TiVC (P3m1)
functional: DFT (PBEsol)
DOS within ~0.2 eV of EF: 1.101 states/eV per atom
average Fermi velocity: 2.174 10⁵ m/s

Ni₃Ag₃Sn₂ (Pmm2, orthorhombic), fixed Ni₃Pd₃Sn₂ cell
functional: DFT (PBEsol)
DOS within ~0.2 eV of EF: 0.515 states/eV per atom

Mg₂Cu₃O₅ (Imm2, orthorhombic)
functional: DFT-LDA
DOS within ~0.2 eV of EF: 0.716 states/eV per atom

PtNiGe₂ (Pmn2₁, orthorhombic), +1% isotropic strain within the (001) plane
functional: WC
DOS within ~0.2 eV of EF: 0.326 states/eV per atom
elastic strain energy: 1.574 meV/atom
mean in-plane stress (negative in compression): 1.929 GPa

Sn₂GePb (P3m1, trigonal), uniaxially strained by -2% along [0001]
functional: DFT (PBEsol)
DOS within ~0.2 eV of EF: 0.186 states/eV per atom
average Fermi velocity: 3.840 10⁵ m/s
uniaxial stress σ (positive in tension): -1.377 GPa

Hf₂Mo₂CN (Cmmm, orthorhombic)
functional: PW91
DOS within ~0.2 eV of EF: 0.601 states/eV per atom

TaInSe₂ (P-6m2, hexagonal), shear strain of +4.5% between the [0001] and [1-100] directions
functional: optB88-vdW
DOS within ~0.2 eV of EF: 0.447 states/eV per atom
average Fermi velocity: 4.451 10⁵ m/s
elastic strain energy: 0.712 meV/atom
shear stress: 0.192 GPa

MnB₂VO₆ (R-3, rhombohedral), shear strain of +2.25% between the [11-20] and [1-100] directions
functional: DFT (PBEsol)
DOS within ~0.2 eV of EF: 0.432 states/eV per atom
spin polarization near EF: 100 %
maximum local spin moment: 4.107 Bohr magnetons
elastic strain energy: 1.406 meV/atom
shear stress: 2.261 GPa

BiNbZr2H6 (Amm2), at 1.5 GPa
functional: LAK
DOS within ~0.2 eV of EF: 0.357 states/eV per atom

TiCr3Al2C2 (P3m1), +1.12% shear strain between [1-100] and [11-20]
functional: DFT (PBE)
DOS within ~0.2 eV of EF: 0.607 states/eV per atom

TiNb2TaC4 (P2/m), +3.6% uniaxial strain along [010], other dimensions held
functional: DFT (PBEsol)
DOS within ~0.2 eV of EF: 0.356 states/eV per atom
elastic strain energy: 24.00 meV/atom
uniaxial stress σ (positive in tension): 18.82 GPa

PdNi2 (C2/c)
functional: DFT (PBE)
DOS within ~0.2 eV of EF: 1.577 states/eV per atom
spin polarization near EF: -79.44 %
maximum local spin moment: 0.751 Bohr magnetons

AgCuAl (Imm2), +3% uniaxial strain along [001], other dimensions held
functional: DFT (PBE)
DOS within ~0.2 eV of EF: 0.246 states/eV per atom
average Fermi velocity: 10.89 10⁵ m/s
elastic strain energy: 4.905 meV/atom
uniaxial stress σ (positive in tension): 3.536 GPa

BaZrAu₄Al₄ (P4mm, tetragonal)
functional: DFT (r2SCAN)
DOS within ~0.2 eV of EF: 0.471 states/eV per atom

PdCuIn (P3m1, trigonal), fixed AgCuIn cell
functional: DFT (PBEsol)
DOS within ~0.2 eV of EF: 0.372 states/eV per atom
average Fermi velocity: 8.314 10⁵ m/s

PbSiP2 (P3m1), -1.5% biaxial strain in the (0001) plane, other dimensions held
functional: PBE+D3(BJ)
DOS within ~0.2 eV of EF: 0.097 states/eV per atom
elastic strain energy: 5.012 meV/atom
mean in-plane stress (negative in compression): -2.052 GPa

NdFeO₃ (Pm-3m, cubic), pressurized to 20 GPa
functional: DFT (PBEsol)
remark: not the ground state
DOS within ~0.2 eV of EF: 1.683 states/eV per atom
spin polarization near EF: 56.14 %
maximum local spin moment: 2.982 Bohr magnetons
experiment: NdFeO3 (Pnma) at ambient pressure: ordered moment = 4.57 μB (for Fe, 43 K)

CoAs₂ (Pnnm, orthorhombic), uniaxially strained by -1% along [100]
functional: DFT (PBE)
DOS within ~0.2 eV of EF: 0.340 states/eV per atom
elastic strain energy: 0.866 meV/atom
uniaxial stress σ (positive in tension): -1.685 GPa

ZrMoN₂ (P-3m1, trigonal)
functional: DFT (PBEsol)
DOS within ~0.2 eV of EF: 0.323 states/eV per atom
average Fermi velocity: 3.606 10⁵ m/s

Sr₂TiNbO₆ (P4/mmm, tetragonal)
functional: DFT-LDA
DOS within ~0.2 eV of EF: 0.199 states/eV per atom

PdNi₃Ge₄ (Pm, monoclinic), uniaxially strained by -1% along [100]
functional: DFT (PBE)
DOS within ~0.2 eV of EF: 0.323 states/eV per atom

Nb₃Sn (Pm-3m, cubic)
functional: rSCAN
DOS within ~0.2 eV of EF: 0.952 states/eV per atom

WNi (R-3m)
functional: DFT (PBEsol)
DOS within ~0.2 eV of EF: 1.090 states/eV per atom
average Fermi velocity: 4.260 10⁵ m/s

PtSi (Pm-3m, cubic), fixed CoSi cell
functional: DFT (r2SCAN)
DOS within ~0.2 eV of EF: 0.200 states/eV per atom
average Fermi velocity: 12.48 10⁵ m/s